DFT results

compound, space group, system, functional, result
Ag3TiTe4, Cmmm, -, r2SCAN+rVV10, volume 24.6 Å³ per atom
In11S16, P-4m2, -, r2SCAN+rVV10, modulus of elasticity in shear 18 GPa; elastic modulus 49 GPa
Nb6Si5, Ibam, (031) surface, DFT-r2SCAN, specific surface energy 2.16 J/m2
L21 Ni2TaAl, -, -, DFT-r2SCAN, "E_p,mid/E_p,max of the three principal plasma energies 1; total solar absorptance of a smooth, flat surface 50 %; visible light transmittance of a film 10 nm thick 26 %; plasmonic quality factor −ε_1/ε_2 at 633 nm 0.00; reflectance (633 nm) 40 %; ΔR between polarizations at 633 nm 0 points"
Hg2ZnS3, Cmc2_1, -, DFT-HSE06, theoretical energy gap 1.29 eV
Al2GeS, I-42d, -, DFT-r2SCAN, "lattice thermal conductivity along the most conductive direction at 300 K (BTE, r2SCAN) 17.40 W/mK"
Mg3TaIr4, Im-3m, spin-orbit: if heavy, "the Boltzmann equation for a metal (r2SCAN, scaled by Ziman's formula, with PBEsol's spin-orbit correction)", "ρ_ph(77 K) from Ziman's formula (r2SCAN, with any SOC correction) 1.17 micro-ohm cm"
Bi2Mg4O9, P-3c1, -, DFT-HSE06, "a-axis lattice thermal conductivity at 300 K (BTE, HSE06) 6.93 W/mK; lattice contribution to the thermal conductivity along b at 300 K (Boltzmann transport, HSE06 hybrid functional) 6.93 W/mK; lattice thermal conductivity along the c axis at 300 K (BTE, HSE06) 8.28 W/mK; HSE06 BTE mean free path Λ_50 at 50% thermal conductivity accumulation at 300 K 84.9 nm; directionally averaged lattice thermal conductivity κ_L of the isotopically pure crystal at 300 K from the HSE06 phonon BTE 7.44 W/mK; 4-phonon scattering normalised by total scattering for heat-transporting modes at 300 K (phonon Boltzmann equation, HSE06 hybrid DFT) 2.4 %"